Computed values

We ran TASK on r²SCAN geometries on SrTiO3 in the cubic Pm-3m structure with 2.08% of the O atoms replaced by H (1.0×10²¹ cm⁻³) (periodically doped with neutral impurities, r2SCAN cell parameters from before doping, excluding SOC) (remark: not checked against measurements) and found that its doping-induced valence band edge shift (aligned at the host cores) is -0.069 eV, its retained spectral weight at the valence band maximum (VBM) is 93 %, its H character of the VBM is 0.0 %, its CBM shift upon doping, with host-core alignment is 0.094 eV, its unfolded spectral weight of the conduction band minimum is 99 % and its H contribution to the conduction band minimum is 0.0 %.